Computed values

crystal	symmetry	system	functional	density of states within about 0.4 eV of the Fermi level [states/eV per atom]
RuCoAl2	Fm-3m	Zn substituting for Ru, 1 in 8	DFT (PBE)	0.396
monoclinic W2Re2S4TeSe3	Pm	-	vdW-DF	0.394